DFT results

dissociation of adsorbed HCN into adsorbed CN and H on Al/Ir-terminated IrAl(110) with 15.6 preadsorbed Al atoms per nm², surface cell area 1.02 nm²
functional: rev-vdW-DF2
remark: not checked against measurements; the surface itself rearranges
reaction energy relative to isolated adsorbed species, without coadsorbate interactions: 0.90 eV

reaction 1/2 [NiCl2]2(g) + chd(g) → Ni(s) + C6H6(g) + 2 HCl(g), chd: 1,3-cyclohexadiene
functional: ωB97M-V with measured sublimation enthalpies
remark: this method missed its lab check
reaction enthalpy at 298 K: -0.81 eV

gas-phase ion-pair formation e⁻ + Ge(NMe2)2 → Ge(NMe2)⁻ + NMe2⁺ (rearranged) + e⁻
functional: r²SCAN-D4//ωB97X-D3(BJ)
remark: not checked against measurements; a ground state's spin is unsure
thermodynamic energy threshold E_thr at 0 K: 8.23 eV

bare cubic TaN(100), distorted, C atom (bonded to 2 C and 2 Co) of intact adsorbed dicobalt hexacarbonyl tert-butylacetylene, coverage 0.65 per nm²
functional: RPBE ΔSCF on r²SCAN+rVV10 geometries
remark: its lab check passed, but had no case like this; the thin slab distorts; the surface is metastable, as it has a lower form; a lower magnetic state wasn't used; partly dissociated, with a bond stretched by over 18%; the slab is probably too thin, so it may be 0.4 eV off
C 1s core-level binding energy (CLBE, Fermi-level reference, aligned to one measured peak): 283.67 eV